Calculated properties

Formula  Symmetry  System  Functional  Remark  Result
AuY8Ge5  I-4, No. 82  As substitutional on Ge (AsGe) (site 1 of 2), substituted fraction x = 1/10  rev-vdW-DF2  -  DOS within ~0.4 eV of EF 0.595 states/eV per atom
HgSbAs  P3m1, No. 156  Ga substitutional on Sb (GaSb), substituted fraction x = 1/9  optB86b-vdW  doubtful  DOS within ~0.4 eV of EF 0.286 states/eV per atom
InPd  Pm-3m, No. 221  Na substitutional on In (NaIn), substituted fraction x = 1/16  r2SCAN meta-GGA  -  DOS within ~0.4 eV of EF 0.334 states/eV per atom
Sc2HfPd9  P4/mmm  neutral Pd vacancy (site 1 of 4), 24-atom cell  MS1  -  DOS within ~0.4 eV of EF 0.534 states/eV per atom
Pb2IrNaO6  R3, No. 146  neutral interstitial H atom (H_i), 40 atoms/cell  r2SCAN meta-GGA  -  DOS within ~0.4 eV of EF 0.364 states/eV per atom
CuTa4Te4Se4  I-4m2, No. 119  Ru substitutional on Ta (RuTa), substituted fraction x = 1/8  DFT (PBEsol)  -  DOS within ~0.4 eV of EF 0.532 states/eV per atom
Al6PtBa  P4/mmm, No. 123  -  OFR2  -  DOS within ~0.4 eV of EF 0.287 states/eV per atom
Pt9Mn2Hf  P4/mmm, No. 123  neutral missing Pt atom (VPt) (site 2 of 4), 24 atoms/cell  r2SCAN meta-GGA  -  DOS within ~0.4 eV of EF 0.633 states/eV per atom; spin polarization P close to the Fermi level 17.78 %; total spin moment per cell 17.43 μB; maximum site-projected spin moment 4.231 μB
NiCoTaSi3  R3m, No. 160  Mn substitutional on Co (MnCo), substituted fraction x = 1/4  HSE06 hybrid DFT  -  DOS within ~0.4 eV of EF 0.177 states/eV per atom
InZn2AgSc4  R-3m, No. 166  -  HSE06 hybrid DFT  -  DOS within ~0.4 eV of EF 0.539 states/eV per atom
ZnSc3O  Pm-3m, No. 221  neutral Sc-on-Zn antisite (ScZn), 40 atoms/cell  HSE12s  -  DOS within ~0.4 eV of EF 0.443 states/eV per atom
Pb2CGe  R3m, No. 160  N substitutional on C (NC), 14.3% N doping  r2SCAN meta-GGA  -  DOS within ~0.4 eV of EF 0.289 states/eV per atom
ZnCuPt2  I4/mmm, No. 139  -  r²SCAN+SOC  -  DOS within ~0.4 eV of EF 0.417 states/eV per atom
Co6Sc2B  Fm-3m, No. 225  -  DFT (PBEsol)  -  DOS within ~0.4 eV of EF 1.263 states/eV per atom
TiTaRuCo  Pmmm  Mn substituting for Co, 1 in 8  r2SCAN meta-GGA  -  DOS within ~0.4 eV of EF 0.474 states/eV per atom; spin polarization P close to the Fermi level 44.99 %; total spin moment per cell 12.17 μB; maximum site-projected spin moment 1.629 μB
AlCuPd2  I4/mmm, No. 139  Fe substitutional on Pd (FePd), 25% Fe doping  HSE06 hybrid DFT  -  DOS within ~0.4 eV of EF 0.257 states/eV per atom; spin polarization P close to the Fermi level 0.89 %; total spin moment per cell 2.82 μB; maximum site-projected spin moment 3.092 μB
Bi4BaO6Br2  I4/mmm, No. 139  neutral missing O atom (VO) (next to 4 Bi), 26 atoms/cell  DFT-LDA  -  DOS within ~0.4 eV of EF 0.237 states/eV per atom
Sr2PdAuIn4  Amm2  Ni substituting for Pd, 1 in 4  r2SCAN meta-GGA  -  DOS within ~0.4 eV of EF 0.394 states/eV per atom
Cu2TiTe3  -  sheet  HSE06 hybrid DFT  -  DOS within ~0.4 eV of EF 0.060 states/eV per atom
HfTa3N6  P21/m  C substituting for N (site 6 of 6), 1 in 24  r²SCAN+SOC  -  DOS within ~0.4 eV of EF 0.151 states/eV per atom
In2MgSr8  Immm, No. 71  Al substitutional on In (AlIn), substituted fraction x = 1/6  r2SCAN meta-GGA  -  DOS within ~0.4 eV of EF 0.799 states/eV per atom
Ta5WAl2C4  P-3m1  neutral B interstitial, 48-atom cell  DFT (PBEsol)  -  DOS within ~0.4 eV of EF 0.336 states/eV per atom
CuPdHf4  P4/mmm, No. 123  neutral missing Pd atom (VPd), 54 atoms/cell  DFT (PBEsol)  -  DOS within ~0.4 eV of EF 0.645 states/eV per atom
Sr2Cu4GeAs3  P-4m2  -  HSE06 hybrid DFT  -  DOS within ~0.4 eV of EF 0.249 states/eV per atom